DFT results

Compound	Space group	Method	Remark	Result
Ag3Cu2Al3	P3m1	PET-MAD-S 1.6 (machine-learned potential)	-	G_VRH 36.20 GPa; VRH Young's modulus 97.07 GPa; c11 148.5 GPa; c12 80.15 GPa; c13 73.12 GPa; c33 164.2 GPa
ordered Mg6ZnAl0.5Ga0.5	P4/mmm	PET-OMat-S (machine-learned potential)	-	G_VRH 17.40 GPa; VRH Young's modulus 45.49 GPa; maximum zone-centre phonon frequency ω_max of the modelled cell 292.7 cm^-1; alloy formation enthalpy from the Cmmm parent compounds Mg6ZnAl and Mg6ZnGa 0.526 meV per atom; ν_H 0.307; speed of sound (longitudinal, polycrystalline) 4.877 km s⁻¹
Sb4In2Se7SCl2	P1	PET-OMAD-S (machine-learned potential)	-	G_VRH 22.17 GPa; VRH Young's modulus 56.84 GPa; maximum zone-centre phonon frequency ω_max of the modelled cell 248.7 cm^-1; alloy formation enthalpy from the C2/m parent compounds Sb2InSe4Cl and Sb2InS4Cl 3.175 meV per atom; ν_H 0.282; speed of sound (longitudinal, polycrystalline) 3.526 km s⁻¹
Sc3Hf2ZrIr6	Cmmm	PET-OMat-S (machine-learned potential)	-	G_VRH 67.03 GPa; VRH Young's modulus 177.5 GPa; maximum zone-centre phonon frequency ω_max of the modelled cell 272.1 cm^-1; alloy formation enthalpy from the P4/mmm parent compounds ScHfIr2 and ScZrIr2 1.862 meV per atom; ν_H 0.324; speed of sound (longitudinal, polycrystalline) 4.314 km s⁻¹
Sc2Mn2Ga2C	C2/m	MACE-MPA-0 (machine-learned potential)	-	G_VRH 49.81 GPa; VRH Young's modulus 127.4 GPa; ν_H 0.279; speed of sound (longitudinal, polycrystalline) 5.356 km s⁻¹; aggregate shear-wave velocity V_S 2.965 km s⁻¹; Debye temperature from elastic constants 401.4 K
ordered AgIn0.5Ga0.5Te2	I-42m	PBEsol	-	G_VRH 15.38 GPa; VRH Young's modulus 41.58 GPa; c11 59.06 GPa; c12 40.27 GPa; c13 40.65 GPa; c33 60.41 GPa
CsCdBiBr6	P312	PBEsol	-	G_VRH 4.04 GPa; VRH Young's modulus 10.88 GPa; c11 22.03 GPa; c12 12.30 GPa; c13 9.10 GPa
MnCo2Ni2Pt3	Cm	MACE-MPA-0 (machine-learned potential)	-	G_VRH 77.27 GPa; VRH Young's modulus 205.1 GPa; maximum zone-centre phonon frequency ω_max of the modelled cell 231.0 cm^-1; alloy formation enthalpy from the Fmm2 parent compounds MnCo2Ni5 and MnCo2Pt5 -31.41 meV per atom; ν_H 0.327; speed of sound (longitudinal, polycrystalline) 4.683 km s⁻¹
SnGe2Te6	C2/c	PET-OMat-S (machine-learned potential)	-	G_VRH 7.19 GPa; VRH Young's modulus 18.73 GPa; ν_H 0.302; speed of sound (longitudinal, polycrystalline) 2.120 km s⁻¹; aggregate shear-wave velocity V_S 1.130 km s⁻¹; Debye temperature from elastic constants 116.3 K
Ag2Rh2Pt5	Imm2	PET-OMAD-S (machine-learned potential)	-	G_VRH 72.68 GPa; VRH Young's modulus 197.2 GPa; maximum zone-centre phonon frequency ω_max of the modelled cell 204.2 cm^-1; alloy formation enthalpy from the I4/mmm parent compounds Rh4Pt5 and Ag4Pt5 75.26 meV per atom; ν_H 0.357; speed of sound (longitudinal, polycrystalline) 4.348 km s⁻¹
Sc3Zr3MnBi2	P-62m	MACE-MPA-0 (machine-learned potential)	-	G_VRH 36.96 GPa; VRH Young's modulus 92.84 GPa; c11 113.1 GPa; c12 43.35 GPa; c13 41.82 GPa; c33 92.77 GPa
Hf2ZrNi	Pnma	PET-OMat-S (machine-learned potential)	-	G_VRH 32.03 GPa; VRH Young's modulus 87.30 GPa; ν_H 0.363; speed of sound (longitudinal, polycrystalline) 3.729 km s⁻¹; aggregate shear-wave velocity V_S 1.731 km s⁻¹; Debye temperature from elastic constants 215.0 K
Ti3Pd4	I4/mmm	PET-OMAD-S (machine-learned potential)	doubtful: the cell is unstable against strain in DFT	G_VRH 50.07 GPa; VRH Young's modulus 135.8 GPa; c11 186.2 GPa; c12 161.1 GPa; c13 126.6 GPa; c33 216.6 GPa
CrPd2Au	P4/mmm	PET-OMat-S (machine-learned potential)	-	G_VRH 65.06 GPa; VRH Young's modulus 165.6 GPa; c11 180.4 GPa; c12 79.76 GPa; c13 97.89 GPa; c33 179.6 GPa
ordered Cd0.6Zn0.4S0.6Te0.4	Cm	PBEsol	-	G_VRH 20.18 GPa; VRH Young's modulus 54.06 GPa; ν_H 0.340; speed of sound (longitudinal, polycrystalline) 3.961 km s⁻¹; aggregate shear-wave velocity V_S 1.952 km s⁻¹
rock-salt strontium polonide	-	PBEsol	-	G_VRH 19.01 GPa; VRH Young's modulus 47.55 GPa; c11 76.92 GPa; c12 9.24 GPa; c44 12.66 GPa; ν_H 0.251